Within DFT (r2SCAN), a (110) slab of distrontium germanide [#225] is found to have a specific surface energy of 0.59 J/m^2.